Compound  System  Theory  Remark  Result
unpassivated silicon (100) in the p(2×2) tilted-dimer structure  C atom (in C4H13N2Si; bonded to 3 H and N; C-N 1.49 Å; one of 3 alike) of reacted SiH(NMe2)3 (split into C4H13N2Si (on Si) and C2H6N (on Si)), surface coverage 0.85 nm⁻²  r2SCAN on r2SCAN+rVV10 geometries  other products may be lower  Bader charge on C in the ground state 0.23 e; Bader atomic charge q(C) in the core-hole final state, hole charge counted -0.78 e; Bader electrons gained by the adsorbate upon core-hole creation (overestimates the charge transfer) 0.31; CLS_max − CLS_min for C 1s over like atoms (initial state) 0.31 eV
the aqueous conversion of [Sn(H2O)6]⁴⁺ (octahedral, singlet) to [Sn(H2O)7]⁴⁺ (capped trigonal prismatic, singlet)  balanced by liquid water  r2SCAN-D4/SMD//B3LYP-D4 with no outer waters  not checked against measurements  ΔG°(25 °C) 1.8 kJ/mol
AlMe3/Ge(100)-(2×1):Cl with one Cl on each dimer atom  coverage 0.78 per nm², reacted: split into AlC2H6Cl (with Cl from the surface, on Cl) and CH3 (on Ge), 1 Al-C bond opened  RPBE-D3//r2SCAN+rVV10  not checked against measurements; counts from the monomer, though the vapour can be largely dimers; other products may be lower  reactive chemisorption energy, gas-phase reference (negative = exothermic) -1.40 eV
bare TiN(100)  MoO2Cl2 adsorbed on a full inhibitor layer of trimethoxy(phenyl)silane (bound by SiPh(OMe)3 → SiC8H11O2* + CH3O*; 1.1 per nm²), 1.78 nm² cell  transition-state theory on r2SCAN+rVV10  not checked against measurements; its electronic state is in doubt; with estimated vibrations  Arrhenius activation energy for molecular desorption (400 °C) 5.15 eV; log10 of the frequency factor for molecular desorption in s⁻¹ at 400 °C 19.1; log10 of the rate coefficient for molecular desorption in s⁻¹ at 250 °C -30.5; log10 of the rate coefficient for molecular desorption in s⁻¹ at 400 °C -19.5; log10 of the rate coefficient for molecular desorption in s⁻¹ at 550 °C -12.4